Simulation summary

When CsFI (space group I4/mmm) is calculated with r²SCAN, the high-frequency dielectric constant ε∞ (r2SCAN) is 2.98.
We ran r²SCAN on CaCoC (space group P42/mmc) and found that its magnetic moment is 0.00 Bohr magnetons per atom.
When Cu₂Ge₂Y (space group I4/mmm) is calculated with phonons alone in PBEsol, at 300 K, the electron MFP at 300 K is 14.7 nm.
When BaF₂O₇Si₂Y₂ (space group P1̄) is calculated with HSE, the calculated E_gap is 7.00 eV.